Simulation summary

r2SCAN meta-GGA run on monoclinic HfO₂ [P2₁/c, #14], point defect Hfᵢ, charge state +2 finished: Hf Bader charge (one atom, 2.8 Å from the defect center) = 2.48 e, Hf Bader charge (one atom, 2.9 Å from the defect center) = 2.57 e, Hf Bader charge (one atom, 3.0 Å from the defect center) = 2.59 e, O Bader charge (one atom, 3.1 Å from the defect center) = -1.36 e, q_Bader(Hf) averaged over 2 atoms 3.2 Å from the defect center = 2.64 e, O Bader charge (one atom, 3.4 Å from the defect center) = -1.35 e